[PBEsol+SOC] GdCr2Si2 (space group I4/mmm), (100) surface, 3.8 Å film: mean density of states in a window of roughly ±0.2 eV centred on EF = 1.025 states/eV per atom, highest spin moment of any atom = 6.770 μB, highest atom-resolved orbital moment mL in absolute value = 0.071 μB
[r2SCAN+SOC] LuCuAs2 (space group P4/nmm), (100) face, 7.6 Å film (remark: doubtful: it includes the strain energy of another functional's geometry): E_surf = 1.2 J m-2
[DFT (LDA)] Mn2B (space group I4/mcm), Mo substituting for Mn, 1 in 16 (remark: doubtful: it includes the strain energy of another functional's geometry): energy of substitution = 0.9 eV
[DFT (r2SCAN)] AgInBi (space group Immm), (001) surface, 11.7 Å film: work function φ = 4.3 eV
[vdW-DF2] PdNi3 (space group R-3m): mean density of states in a window of roughly ±0.2 eV centred on EF = 1.556 states/eV per atom, mean Fermi velocity ⟨vF⟩ = 2.560 10⁵ m/s, spin polarization near EF = -74.27 %, highest spin moment of any atom = 0.652 μB
[HSEsol] Ca3InGa (space group Cmcm), (001) face, 5.3 Å film: work function φ = 3.1 eV
[hybrid DFT (HSE06)] BaIr2In9 (space group P6/mmm): mean density of states in a window of roughly ±0.4 eV centred on EF = 0.175 states/eV per atom
[DFT-PBEsol] MgZrRhIn (space group F-43m), neutral Mg-on-Rh antisite, 32-atom cell, from the pure elements: E_form = 3.4 eV
[DFT (r2SCAN)] Mo2RuNi, (100)-oriented film, about 8 Å thick ({110} on the underlying tetragonal axes), with Ag for the outermost Ni: work function φ = 4.5 eV
[r2SCAN+D3(BJ)] Ga2Te5 (space group Cmc21): heat of formation = -0.3 eV per atom
[MACE-MPA-0 (machine-learned potential)] zincblende mercuric sulfide, lead atom occupying a mercury lattice site, 1 in 16: energy of substitution = -0.2 eV
[DFT-PBEsol] Zr3NbBi, (001)-oriented film, about 11 Å thick (on the ordered crystal's own axes): a-axis lattice constant = 3.640 Å, lattice parameter b = 10.98 Å, avg. NN distance rNN = 2.952 Å, geometric thickness (center to center of the outermost atoms) = 9.223 Å